DFT results

compound & space group & case & functional & remark & result \\
\hline
Ga8 Se3 Te5 & Pm & Pm order with 47% unlike pairs & HSE06+D3 & doubtful: the cell may not be fully relaxed & density 5.234 g/cm³; lattice constant c 16.81 Å \\
Al2 Lu1 Pt2 & P4/nmm & - & MS-B86bl & doubtful & density of states within about 0.2 eV of the Fermi level 0.437 states/eV per atom \\
Nb1 Ti5 & Amm2 & -1% uniaxial strain along [001] & r2SCAN meta-GGA & - & density of states within about 0.2 eV of the Fermi level 1.207 states/eV per atom; energy relative to the unstrained cell 0.828 meV/atom; uniaxial stress, positive in tension -0.945 GPa \\
Al1 Cl7 Se1 & P1 & - & SG4 & doubtful: it includes the strain energy of another functional's geometry & formation energy -0.8 eV/atom \\